HSE06 on r2SCAN geometries gives an O atom (bonded to 1 In and 2 Ga; 3.99 Å from the defect) at interstitial H (charge -1; as H on metal; nearest metals Ga at 1.6 Å, Ga at 1.9 Å, Ga at 2.6 Å, Ga at 2.9 Å and Ga at 3.0 Å) in amorphous In-Ga-O with In:Ga = 1:5 (remark: such values missed their lab check; a learned potential made the glass; usually not the lowest form at this charge) a ¹⁷O NMR quadrupolar coupling parameter C_Q of 4.50 MHz.
ωB97M-V//ωB97X-D3(BJ) predicts that the gas-phase formation of HfClF3 and SnCl3F from HfF4 and SnCl4 via ligand exchange (remark: not checked against measurements) has a H(products) − H(reactants) at 298 K of 52.5 kJ/mol, a ΔG of reaction at 100 °C and 1 bar of 43.3 kJ/mol, a ΔG of reaction at 200 °C and 1 bar of 40.8 kJ/mol, a ΔG of reaction at 300 °C and 1 bar of 38.3 kJ/mol and a ΔG of reaction at 400 °C and 1 bar of 35.8 kJ/mol.
HSE06 on r2SCAN geometries predicts that P-4m2 InAlP2 doped with 6.8×10^20 cm^-3 C on P sites (3.12% substitution) (ordered alloy, neutral dopants in a periodic supercell, undoped r2SCAN lattice parameters, without SOC) (remark: this method missed its lab check) has a hole optical mass of 0.636 mₑ and a bare plasma energy of 1.21 eV.
r2SCAN on HSE06 geometries predicts that a B substitutional on Si complexed with a Mg substitutional on Si in 4H-SiC (4H polytype, charge -1, spin 1, on the quasi-cubic site of Si and the quasi-cubic site of Si, about C1 symmetry, nucleus: C with 3 Si at 1.83 Å and 1 Mg at 2.09 Å, 3.6 Å from the atom with the most spin) (remark: the ground state is unsure) has a Voronoi atomic spin population ρ of 0.111 electrons.
transition-state theory on r2SCAN+rVV10 predicts that the reaction As-Se + H2 → As-H + H-Se of one molecule with one As-Se bond in a-As2Se3 (for cleavage of one 2.67 Å bond selected for a low transition-state energy, where the attacked As has 3 Se neighbors and the departing Se has 2 As neighbors, with an As–Se–As angle of 108°) (remark: not checked against measurements; a learned potential made the glass; no tunnelling or back reaction) has a log10(A/s⁻¹) at 25 °C (ZPE term included in A) of 12.8, a log₁₀ k (k in s⁻¹, from the reactant complex, 400 °C) of 5.7, a log₁₀ of the pseudo-first-order rate constant per bond in s⁻¹, in equilibrium with gas at 1 bar and 400 °C of -2.5, a log10(A/s⁻¹) at 400 °C (ZPE term included in A) of 12.4, a log₁₀ k (k in s⁻¹, from the reactant complex, 900 °C) of 8.3 and a log₁₀ of the pseudo-first-order rate constant per bond in s⁻¹, in equilibrium with gas at 1 bar and 900 °C of 1.5.
rev-vdW-DF2 predicts that Mo(N(CH3)2)4 adsorbed on Mo(321) precovered with 3.0 N(CH3)2 per nm² (in-plane cell area 1.67 nm²) (remark: this method missed its lab check on clean surfaces) has an adsorption energy E_ads (negative = bound) of -2.01 eV.
optB88-vdW//rev-vdW-DF2 gives the reaction Ni(tmeda)Cl2* → NiCl2* + tmeda* on Ni/Si-terminated NiSi(111) precovered with 3.9 I per nm² (1.54 nm² cell, tmeda: tetramethylethylenediamine) (remark: the same calculation in rev-vdW-DF2 missed its lab check on clean surfaces' barriers; the path may rise further; any barrier to entering the layer is left out; only an estimate, as no saddle converged) an ETS relative to the gas-phase reactant of -1.44 eV.
PBEsol predicts that the band of the Si-H stretch of SiH bonded to three Si (one mode per cell) at the reacting site after the step H2O(g) → OH* + H* (at the two atoms of one dimer (bare Si and bare Ge)) on Si(001)-(2×1) slab with the remaining surface sites passivated by hydrogen (in-plane cell area of 2.4 nm²) (remark: the product may have lower forms) has a mean bond length ⟨r⟩ of the stretching bonds of 1.509 Å.
r2SCAN gives aluminum diffusing along a symmetric Σ3 (112)[1-10] tilt boundary in FCC iridium (remark: this method missed its lab check) a migration barrier of the Al_Ir–V_Ir complex in the [1-10] direction of 1.57 eV, a migration barrier of the Al_Ir–V_Ir complex in the [11-1] direction of 1.83 eV and an aluminum interstitial or interstitialcy migration barrier in the [1-10] direction of 1.65 eV.
G0W0@ωB97X-D3(BJ)//ωB97X-D3(BJ) gives gaseous GaMe2(hfac) (name: (hexafluoroacetylacetonato)dimethylgallium) (remark: not checked against measurements) an ionization energy of occupied level 20, counted from the highest, degenerate levels grouped of 22.0 eV, an ionization energy of occupied level 21, counted from the highest, degenerate levels grouped of 22.3 eV, an ionization energy of occupied level 22, counted from the highest, degenerate levels grouped of 22.3 eV, an ionization energy of occupied level 23, counted from the highest, degenerate levels grouped of 24.1 eV, an ionization energy of occupied level 24, counted from the highest, degenerate levels grouped of 24.9 eV and an ionization energy of occupied level 25, counted from the highest, degenerate levels grouped of 26.0 eV.
ωB97M-V/SMD//B3LYP-D4 gives the hydrolytic splitting of the Ge–Ge bond of the Ge model cluster GeH2(OH)-GeH3 in water with the help of NH3 (explicit solvation by 3 further H2O, 1 mol dm⁻³ etchant, by an associative mechanism) (remark: this method missed its lab check) an electronic energy of the product complex relative to the isolated reactants of -31.1 kJ/mol.
HSE06 gives H on As's site in zinc-blende InAs (space group F-43m) (neutral, H relaxed off the site, like an interstitial beside a vacancy) (remark: from a small supercell, whose images affect the defect strongly) a hydrogen–indium separation (2 closest In atoms neighbouring H or its initial position) of 2.04 Å, a H–In stretching force constant for the 2 nearest In atoms among the neighbors of H and of its initial site of 0.5 eV/Å², a d(H–In) for the 3rd–4th closest In atoms among the neighbours of H and of its original site of 3.37 Å and a longitudinal spring constant between hydrogen and its 3rd through 4th nearest indium atoms among the neighbors of its relaxed and initial positions of 0.0 eV/Å².
a mean-field microkinetic model on optB88-vdW//rev-vdW-DF2 (worse than guessing on published processes) gives thermal ALD of Ru on Ru(10-15) from Ru(EtCp)(dmpd), then HCOOH (doses: 10 Pa for 2 s then 100 Pa for 10 s, with 5 s purges, dmpd: 2,4-dimethylpentadienyl) (remark: this model missed its lab check; every site acts as a step edge in the model; the precursor already loosens a ligand as it lands; the model has no sink for the precursor's carbon, so any that stays limits growth; self-limited growth) a net GPC (Ru, 400 °C) of 1.7 atoms/nm².
HSE06 predicts that missing O atom with N added, near the boundary of amorphous SiO2 on amorphous InGaZnO4 (a-InGaZnO4 side of interface 2, d = 2.2 Å) (remark: one site in one model; the defect moves or rebonds away from this site; an unsure charge correction; a lower structure may be missing; the passivant doesn't stay bonded at the defect; includes a wider rearrangement of the stack; not checked against measurements) has a nitrogen binding energy (positive when bound, relative to the free atom) for EF at the top of the valence band of amorphous InGaZnO4 of 8.07 eV and a dissociation energy for release of a free N atom, EF at midgap of a-InGaZnO4 of 4.14 eV.
HISS predicts that an O vacancy near the interface of Hf0.5Zr0.5O2/SiO2 on Si(001) (2.6 Å into the amorphous SiO2 from interface 4, the lower (001) face of Si against SiO2, at a site bonded to 2 Si, Fermi level at the VBM of Si, against O2 molecules) (remark: one site in one model; not converged with the cell's size; not checked against measurements) has a formation energy (q = +1) of 6.79 eV.
rev-vdW-DF2 gives an ordered monolayer of the aminosilane C15H35NOSi (O-H* + R-SiMe2(NMe2) → O-SiMe2R* + HNMe2, R = 11-hydroxyundecyl) on β-Si3N4(0001) surface with 6.0 OH/nm² and 6.0 NH/nm² (grafting density 2 molecules/nm², 1 per simulation cell) (remark: this kind of calculation missed its lab check) a monolayer height, measured from the uncoated surface's highest atom to the molecules' highest atom with H omitted of 7.7 Å.
TASK gives N_Si close to the Si4O5N2–Si(001) interface (2.1 angstroms inside the silicon from interface 1) (remark: one site in one model; includes a wider rearrangement of the stack; the same calculation in HSE06 missed its lab check) an Et − Ev (+1/0), Si of 0.75 eV and an Et − Ev (0/-1), Si of 0.98 eV.
r2SCAN+rVV10 predicts that anatase TiO2 with 1 Ga for Ti and 1 V for Ti in 16 formula units (lowest arrangement found, stress-free, space group P1, the ideal anatase cell's axes a ≤ b) (remark: this method missed its lab check; the cell is polar, so this may be a frozen ferroelectric's response) has a soft-mode frequency along the a axis of 258 cm^-1, a polar soft-mode frequency ωSM along b of 264 cm^-1, a c-axis soft-mode frequency of 333 cm^-1, a fraction of the a-axis ionic permittivity due to the soft mode of 0.49, a ratio of the soft-mode dielectric strength to the ionic permittivity along b of 0.39 and a proportion of the ionic dielectric response along c arising from the soft phonon of 0.15.
r2SCAN predicts that Si3Ge:V (P-4m2, [V] = 7.5×10²⁰ cm⁻³, 6.25% of Ge sites) (ordered alloy, neutral dopants in a periodic supercell, undoped r2SCAN lattice parameters, without SOC) (remark: not checked against measurements) has a calculated mean in-gap impurity-band position ⟨EIB⟩ − E_VBM (majority spin) of 0.26 eV, a calculated bottom of the majority-spin impurity band in the band gap, measured from the valence band maximum of 0.08 eV, a calculated upper edge of the majority-spin impurity band in the gap, measured from the valence band maximum of 0.37 eV, a majority-spin in-gap impurity band (IB) filling factor of 2 %, an in-gap IB weight on V (majority spin, ↑) of 81 % and a weight of the majority-spin in-gap impurity band on the neighbors of V of 2 %.
HSE06 on r2SCAN geometries gives an extra Co atom in amorphous sp²-bonded BN (charge state q = -1, electron chemical potential at midgap, average over the cells' most stable sites) (remark: not checked against measurements; the glass is a bond-switching model; the guest binds to a flaw of the glass in some cells; the glass settled further in some cells) a solution energy relative to a free Co atom of -2.85 eV.
HSE06 ΔSCF on r2SCAN geometries gives Hf on Ga's site next to interstitial O in β-Ga2O3 (space group C2/m) (charge +1, on the Ga site with 6 O at 1.94 to 2.07 Å and the O site with 3 Ga at 1.84 to 1.94 Å, atom: O with 1 O at 1.54 Å, 1 Ga at 2.05 Å and 1 Hf at 2.12 Å, part of the defect) (remark: such values missed their lab check) a ΔEB(O 1s) relative to the perfect-crystal O site average of 2.22 eV.
HSE06 ΔSCF on r2SCAN geometries predicts that an O atom (neighbours Ga at 1.84 Å (which has 4 O), Ga at 1.87 Å (4 O), Zn at 1.93 Å (4 O)) in amorphous Ga-Zn-O with Ga:Zn = 2:1 (quenched sample no. 5, free of defects) (remark: not checked against measurements; a learned potential made the glass) has an O 1s core-level shift (CLS) from the mean O binding energy in the pristine film of 0.18 eV.
transition-state theory on r2SCAN+rVV10 predicts that the reaction Si-O + NH3 → Si-NH2 + H-O of one molecule with one Si-O bond in amorphous TiSi2O6 (at one 1.6 Å bond picked as typical, with the attacked Si bonded to 4 O, and the leaving O to 1 Si and 2 Ti at angles of 100° and 151° to the bond) (remark: not checked against measurements; a learned potential made the glass; other bonds change too; includes the molecule's move from another atom, where it may react more easily; the attacked bond doesn't fully break; no tunnelling or back reaction) has a log10(A/s⁻¹) at 25 °C (ZPE term included in A) of 15.4, a log10(A/s⁻¹) at 400 °C (ZPE term included in A) of 14.0 and a log10(A/s⁻¹) at 900 °C (ZPE term included in A) of 13.6.
PBEsol + non-self-consistent spin-orbit coupling on rescaled r2SCAN geometries predicts that a free-standing 4.02 nm thick (0001) film of Re (space group P63/mmc) (18 atomic layers, 300 K, current along [11-20]) (remark: not checked against measurements; a lower magnetic state may have been missed) has a Sharvin conductance per unit width with EF shifted by -0.2 eV of 60.1 G₀/nm, a Sharvin conductance per unit width with EF shifted by -0.1 eV of 53.6 G₀/nm, a Sharvin conductance per unit width with EF shifted by +0.1 eV of 46.7 G₀/nm and a Sharvin conductance per unit width with EF shifted by +0.2 eV of 46.2 G₀/nm.
HSE06 gives a C substitutional on O complexed with a La substitutional on Hf in monoclinic HfO2 (space group P21/c) (minimum-energy configuration at every charge state) (remark: not checked against measurements) a defect relaxation volume for q = 0 of 18.8 Å³.
rev-vdW-DF2 gives RhCl3(ads) → RhCl2(ads) + Cl(ads) on Rh(111) at a CH3 precoverage of 7.0 nm⁻² (in-plane cell area 1.01 nm²) (remark: this method missed its lab check on clean surfaces' barriers; the saddle has no imaginary mode on a rigid slab; the clean surface's value is doubtful) a ΔΔE_TS (covered − clean, each vs. gas phase) of 1.56 eV.
r2SCAN gives cleavage through a sheet of Ni on Cu sites in the (100) plane of Cu (space group Fm-3m) (3.92 Ni per nm² or 1 per 4 primitive cells of the plane, neutral cell, cut between atomic planes 1.79 Å apart) a normal traction Tn at rigid opening δ = 2.2 Å of 5.03 GPa.
rev-vdW-DF2 gives the reaction Ti(N(CH3)2)2Cl2* + Si* → Ti(N(CH3)2)2Cl* + SiCl* on Si-terminated C49-TiSi2(021) (axes a < c < b) (remark: this method puts whole depositions too far uphill) a reaction energy with each species adsorbed separately of -0.22 eV.
HSE06 predicts that V_O near the SiO2/Si(111) interface (d = 2.4 Å into a-SiO2 from interface 1, 2 Si nearest neighbors, EF − EV(Si) = 0, O2-molecule chemical potential) (remark: one site in one model; not checked against measurements) has a formation energy (q = 0) of 5.32 eV.
rev-vdW-DF2 predicts that the band of the bend of OH bonded to Al and In (the higher in wavenumber of 2 such; one mode per cell) at the reacting site after the step O-AlCl2* + H2O → O-AlCl(OH)* + HCl (earlier: AlCl3 monomer binds at O-H and loses Cl as HCl) on amorphous InGaZnO4 with 6.9 OH/nm² (in-plane cell area of 1.2 nm²) (remark: such values missed their lab check in r2SCAN+rVV10; one small patch, and a learned potential made the glass; the product may have lower forms) has a harmonic vibrational frequency of 1119 cm^-1.
r2SCAN predicts that an In atom (bonded to 6 O; 2.59 Å from the defect) at interstitial H (charge +1; as a hydroxyl; nearest metals In at 2.6 Å, In at 2.6 Å, In at 2.9 Å, In at 3.4 Å and In at 3.5 Å) in amorphous In-Zn-O with In:Zn = 2:1 (remark: such values missed their lab check, which had only other elements; a learned potential made the glass) has a ¹¹⁵In NMR quadrupolar coupling parameter C_Q of -214 MHz and an EFG asymmetry parameter η of 0.67.
LDA predicts that the polar Pca2₁ phase of HfO2 with 6.25 cat.% Mg and 12.5 cat.% Nb (0 GPa, Hf26Nb4Mg2O64 quasirandom supercell, single configuration) (remark: not checked against measurements) has an average high-frequency dielectric constant ε∞ of 5.35.